With DFT-r2SCAN, we obtain for Sc$_{3}$Au$_{2}$Ga$_{4}$ (C2/m) a density of states within about 0.2 eV of the Fermi level of 0.465 states/eV per atom.

With DFT-HSE06, we obtain for MgTaNi$_{2}$ (P4/mmm) a density of states within about 0.2 eV of the Fermi level of 0.298 states/eV per atom and a mean Fermi velocity of 6.474 10⁵ m/s.

With AM05, we obtain for Y$_{3}$PBi$_{2}$ (10-10) (P-3m1) (14.6 Å slab) a density of states within about 0.2 eV of the Fermi level of 0.396 states/eV per atom.

Calculations on IrCoPtAl (P4mm) with DFT-PBEsol yield a density of states within about 0.2 eV of the Fermi level of 0.826 states/eV per atom, a mean Fermi velocity of 3.116 10⁵ m/s, a spin polarisation near the Fermi level of -49.50 %, a shear modulus (Hill average) of 106.4 GPa, a Young's modulus (Hill average) of 278.5 GPa and an elastic constant C11 of 430.2 GPa.

Calculations on RhCu$_{3}$ (100) (I4/mmm) (7.3 Å slab) with DFT-r2SCAN yield a density of states within about 0.2 eV of the Fermi level of 0.752 states/eV per atom.

Calculations on a (110)-oriented slab of Sc$_{2}$HfGa (about 9 Å thick, orientation given in the ordered crystal's axes, with lead in place of the outermost gallium) with DFT (LDA) yield a density of states within about 0.2 eV of the Fermi level of 1.113 states/eV per atom.

With DFT-PBEsol, we obtain for VNi (110) (P4/mmm) (7.0 Å slab) a density of states within about 0.2 eV of the Fermi level of 1.530 states/eV per atom.

With DFT-PBEsol, we obtain for Sc$_{3}$Zn$_{4}$Al$_{2}$ (001) (C2/m) (7.3 Å slab) a density of states within about 0.2 eV of the Fermi level of 0.673 states/eV per atom.

Calculations on LiTl$_{2}$TiCl$_{6}$ (10-10) (R-3) (6.0 Å slab) with DFT (LDA) yield a density of states within about 0.2 eV of the Fermi level of 0.581 states/eV per atom, a spin polarisation near the Fermi level of 100 % and a largest spin moment on one atom of 0.810 μB.

With DFT-HSE06, we obtain for FePt$_{2}$ (101) (I4/mmm) (13.2 Å slab) a density of states within about 0.2 eV of the Fermi level of 0.348 states/eV per atom, a spin polarisation near the Fermi level of -15.70 % and a largest spin moment on one atom of 3.718 μB.

With PBEsol+SOC, we obtain for NpPd$_{2}$Ge$_{2}$ (I4/mmm) a density of states within about 0.2 eV of the Fermi level of 1.586 states/eV per atom, a largest spin moment on one atom of 3.278 μB and a largest orbital moment on one atom, in size of 3.760 μB.

Calculations on a two-dimensional (2D) nanosheet of MnNb$_{2}$S$_{6}$ (C2/m) (2 layers thick) with DFT-r2SCAN (remark: not the ground state) yield a density of states within about 0.2 eV of the Fermi level of 0.267 states/eV per atom, a spin polarisation near the Fermi level of -59.43 % and a largest spin moment on one atom of 3.236 μB.